Simulation summary

Formula	Space group	Method	Optical absorption edge at 1 μm⁻¹ (direct transitions only) [eV]	Calculated absorption onset relative to the band gap [eV]	Optical absorption edge at 10 μm⁻¹ (direct transitions only) [eV]	Optical absorption coefficient for vertical transitions at a wavelength of 589 nm [per μm]	Ideal solar cell efficiency for a 0.5 μm thick absorber with direct absorption only [%]
KAlSnS4	I-4, #82	r2SCAN+rVV10 shifted to the HSE06 gap	4.13	0.11	4.28	0.00	0.0